1. InGa3AsN3 (Pm, monoclinic): DFT-r2SCAN highest Γ-point phonon frequency of the simulation cell 606.8 1/cm, energy of mixing ΔE_mix (reference states: InGa3As4 and InGa3N4, both in space group Pm) 167.1 meV atom⁻¹
2. Ag4Br3I (Pm-3m): SG4 highest Γ-point phonon frequency of the simulation cell 130.9 1/cm